In2Rb2SiGe3O12 [P1] (in the K2In2SiGe3O12 lattice) was studied in r²SCAN, where its mean NN distance equals 1.842 Å and its mean bond length between the Rb site and its 8 nearest neighbours equals 2.776 Å.